Calculated properties

When a Ga_As⁰ center (site 2 of 3) in Ga6Al2N5As3 (P1, no. 1) (32-atom simulation cell) is calculated with r2SCAN+SOC, the DOS near E_F (about ±0.4 eV) is 0.106 states/eV per atom.

We ran BEEF-vdW on a Pb_Ge center in ScAlGe (I4/mmm, no. 139) (substitution level 1/10) and found that its DOS near E_F (about ±0.4 eV) is 0.413 states/eV per atom.

When a Hf_Sc center (site 1 of 3) in Sc5SiS5 (C2/m, no. 12) (substitution level 1/20) is calculated with HISS, the DOS near E_F (about ±0.4 eV) is 0.188 states/eV per atom.

When a Si_Al center (12-fold site) in Ti6Ni7Al16 (Fm-3m, no. 225) (substitution level 1/16) is calculated with BEEF-vdW, the DOS near E_F (about ±0.4 eV) is 0.444 states/eV per atom.

When a Cu_Mn⁰ center in Mn2CuGe (P4/mmm, no. 123) (32-atom simulation cell) is calculated with PBEsol, the DOS near E_F (about ±0.4 eV) is 0.619 states/eV per atom, the spin polarization ratio near the Fermi energy is -11.15 %, the total spin magnetic moment of the cell is 36.71 μ_B and the maximum site-projected spin moment is 2.558 μ_B.

When ordered Hf0.25Zr0.75TiN (Pm, no. 6) is calculated with PBEsol, the DOS near E_F (about ±0.4 eV) is 0.533 states/eV per atom.

When ZrTi6Sn4 (C2/m, no. 12) is calculated with vdW-DF2, the DOS near E_F (about ±0.4 eV) is 1.071 states/eV per atom.

When a V_S⁰ center (site 2 of 3) in ordered Hf0.5Zr0.5S1.5Te0.5 (P-3m1, no. 164) (36-atom simulation cell) is calculated with rVV10, the DOS near E_F (about ±0.4 eV) is 0.411 states/eV per atom.

When MnIrCoPb (Imm2) is calculated with HSE12s, the DOS near E_F (about ±0.4 eV) is 0.356 states/eV per atom, the spin polarization ratio near the Fermi energy is -5.39 % and the maximum site-projected spin moment is 4.408 μ_B.

When a Mg_Al center in γ′-Cu3Al (substitution level 1/8) is calculated with r2SCAN+SOC, the DOS near E_F (about ±0.4 eV) is 0.295 states/eV per atom.

We ran r2SCAN on a neutral As vacancy (5-fold site) in HfZrGe2As2 (P4mm) (24-atom cell) and found that its DOS near E_F (about ±0.4 eV) is 0.359 states/eV per atom.

We ran SOGGA on Ca3Ag7Zn2 (R-3m) and found that its DOS near E_F (about ±0.4 eV) is 0.471 states/eV per atom.